Calculated properties

1. Fe4N (space group Pm-3m): DFT (PBEsol) lowest optical phonon at the zone centre (negative if imaginary) 141.8 cm⁻¹
2. SnSiO<sub>4</sub> (space group R-3m, no. 166), external pressure of 8 GPa: rigid-ion Morse (force field) volume 20.6 Å³ per atom